With r2SCAN+rVV10+SOC, we obtain for neutral C in an interstitial position in In<sub>3</sub>Te [R-3m, no. 166] (calculated in a cell of 28 atoms) a density of states within about 0.4 eV of the Fermi level of 0.358 states/eV per atom.
Calculations on neutral O in an interstitial position in Tl<sub>4</sub>ZrTe<sub>4</sub> [C2/m, no. 12] (calculated in a cell of 27 atoms) with DFT-r2SCAN yield a largest shift of a host atom of 1.036 Å.